Computed values

(010)-oriented orthorhombic O8 Ti3 V1 surface [Immm, #71], 9.7-Å-thick slab / HSE06 / electron affinity χ: 5.78 eV
(001)-oriented monoclinic N7 Sc5 Y2 surface [C2/m, #12], 14.3-Å-thick slab / HSE06 / electron affinity χ: 3.18 eV
GaB3N3P [P3m1], (11-20) surface, 5.8 Å film / optPBE-vdW / electron affinity χ: 4.04 eV
(10-11)-oriented trigonal Be2 Mg1 N2 surface [P-3m1, #164], 9.1-Å-thick slab / r²SCAN+D3(BJ)-ATM / electron affinity χ: 0.98 eV
(110)-oriented tetragonal Pb3 Se1 Sn2 Te4 surface [I4/mmm, #139], 9.5-Å-thick slab / LDA / electron affinity χ: 4.19 eV
ordered MoS$_{0.5}$SeTe$_{0.5}$, nanosheet / HSE06 (remark: doubtful) / electron affinity χ: 3.90 eV
Rb2LiCoCl6 [P-3m1], (11-20) surface, 13.7 Å film / r²SCAN+rVV10 / electron affinity χ: 5.02 eV
In2ZrCl6 [C2/m], (001) surface, 11.5 Å film / r²SCAN / electron affinity χ: 4.11 eV
monoclinic ordered PtS$_{0.5}$Se$_{1.5}$ [Pm, #6], nanosheet, 2 monolayers / HSE06+D3 (remark: doubtful) / electron affinity χ: 4.75 eV
GaAl4N2As3 [R3m], (11-20) surface, 5.5 Å film / r²SCAN (remark: doubtful: the cells may differ in a second way, such as a distortion that only some of them made, so their differences needn't come from the stated change) / electron affinity χ: 4.45 eV
SrHOBr [C2/m], (010) surface, 8.5 Å film / r²SCAN+D3(BJ) / electron affinity χ: 1.39 eV
Bi1 Sb3 Te6, (010)-oriented slab, ~8 Å thick, indexed on the ordered crystal's axes, outermost Te replaced by Se / PBEsol / electron affinity χ: 4.34 eV
(11-20)-oriented rhombohedral ordered In$_{0.5}$Al$_{0.5}$P$_{0.5}$Sb$_{0.5}$ surface [R3m, #160], 4.2-Å-thick slab / HSE06 / electron affinity χ: 3.46 eV
(110)-oriented monoclinic La2 O7 Ti2 surface [C2/m, #12], 17.3-Å-thick slab / HISS / electron affinity χ: 1.58 eV
O4 Sr1 W1, (010)-oriented slab, ~12 Å thick, indexed on the ordered crystal's axes, outermost O replaced by S / TASK / electron affinity χ: 4.17 eV
(100)-oriented tetragonal Br2 Cl4 Cs2 Sn1 surface [I4/mmm, #139], 7.5-Å-thick slab / N12 / electron affinity χ: 4.19 eV
(110)-oriented orthorhombic Cs2 Ni3 S4 surface [Fmmm, #69], 5.0-Å-thick slab / r²SCAN+rVV10 (remark: doubtful: the cells may differ in a second way, such as a distortion that only some of them made, so their differences needn't come from the stated change) / electron affinity χ: 2.76 eV
rhombohedral Hf3 S3 Se2 Te1 [R3, #146], nanosheet, 1 ML / LDA (remark: doubtful) / electron affinity χ: 5.18 eV
monoclinic Se10 Sn1 Zr4 [C2/m, #12], nanosheet, 2 monolayers / HSE06+D3 / electron affinity χ: 5.29 eV
(111)-oriented cubic H6 Li2 Pt1 surface [Fm-3m, #225], 15.3-Å-thick slab / PBEsol / electron affinity χ: 3.16 eV
(100)-oriented orthorhombic Be1 S2 Zn1 surface [Pna2$_1$, #33], 9.3-Å-thick slab / HSE06 / electron affinity χ: 2.55 eV
As2 Ge2 Sr1, nanosheet / LDA / electron affinity χ: 4.02 eV
TlI3 [Pnma], (010) surface, 15.5 Å film / r²SCAN / electron affinity χ: 4.52 eV
(11-20)-oriented rhombohedral Ca4 Mg1 Te5 surface [R-3m, #166], 4.4-Å-thick slab / HSEsol / electron affinity χ: 2.47 eV
(100)-oriented tetragonal As1 F1 Sr1 Zn1 surface [P4/nmm, #129], 4.1-Å-thick slab / PBEsol / electron affinity χ: 3.19 eV
VPt3S3Se5 [Cm], sheet, 2 layers / rVV10 (remark: doubtful) / electron affinity χ: 5.28 eV
(100)-oriented monoclinic Al1 B5 N6 surface [C2, #5], 4.0-Å-thick slab / HISS / electron affinity χ: 5.71 eV
BaTlSb [P63mc], (11-20) surface, 9.7 Å film / PBEsol+D3 / electron affinity χ: 2.75 eV
(100)-oriented tetragonal As1 Cd1 K1 surface [P4/nmm, #129], 9.0-Å-thick slab / PBEsol / electron affinity χ: 2.95 eV
(11-20)-oriented trigonal Cu1 Mg1 P2 Y1 surface [P3m1, #156], 8.0-Å-thick slab / PBEsol / electron affinity χ: 3.24 eV
(100)-oriented orthorhombic Hg1 Se1 surface [Pmmn, #59], 10.8-Å-thick slab / HISS+SOC / electron affinity χ: 4.67 eV
(110)-oriented tetragonal Ge1 O4 Zr1 surface [I4$_1$/amd, #141], 11.9-Å-thick slab / PBEsol / electron affinity χ: 4.12 eV